DFT results

gaseous CuCl(NH3), name: amminechlorocopper | ωB97M-V//ωB97X-D3(BJ) | proportion of Cu 4s character in the extra electron's orbital in the optimised anion structure 17 % | proportion of H 1s character in the extra electron's orbital in the optimised anion structure 13 % | proportion of N 2s character in the extra electron's orbital in the optimised anion structure 8 % | share of the attached electron's orbital in the relaxed anion not accounted for by the isolated atoms' occupied shells 57 % | r.m.s. radius of the attached electron's orbital in the geometry-optimised anion 3.6 Å
gaseous Cu(OMe), name: methoxocopper | ωB97M-V//ωB97X-D3(BJ) | proportion of Cu 4s character in the extra electron's orbital in the optimised anion structure 69 % | proportion of O 2p character in the extra electron's orbital in the optimised anion structure 8 % | proportion of Cu 3d character in the extra electron's orbital in the optimised anion structure 5 % | share of the attached electron's orbital in the relaxed anion not accounted for by the isolated atoms' occupied shells 15 % | r.m.s. radius of the attached electron's orbital in the geometry-optimised anion 2.3 Å